Calculated properties

1. gas-phase reaction CH3F → CH2F + H: RPBE//PBE0-D3(BJ) (remark: not checked against measurements) reaction enthalpy ΔrH at T = 298 K 394.8 kJ/mol
2. the gas-phase reaction CH3CH(CH3)NH2 → CH3CHCH2 + NH3: r²SCAN-D4//PBE0-D3(BJ) (remark: not checked against measurements) reaction enthalpy ΔrH at T = 298 K 64.7 kJ/mol
3. gas-phase reaction Al(C2H5)F2 → AlHF2 + C2H4: ωB97M-V//PBE0-D3(BJ) (remark: this method missed its lab check) reaction enthalpy ΔrH at T = 298 K 126.6 kJ/mol
4. gas-phase reaction Ru(C2H5)Cp(CO)2 + cyclo[NHSiH2NHSiH2] → Ru(cyclo[NSiH2NHSiH2])Cp(CO)2 + C2H6, second reactant: a molecular model of a silazane ring of two Si; surface modeled: silicon nitride: r²SCAN-D4//ωB97X-D3(BJ) (remark: not checked against measurements; a structure keeps a stray imaginary mode) enthalpy change of the reaction at 298 K 1.7 kJ/mol